Calculations on Cu2InGaO4 (P-3m1) with SevenNet-0 (machine-learned potential) yield a lowest zone-center optical phonon frequency (negative if imaginary) of 33.60 1/cm.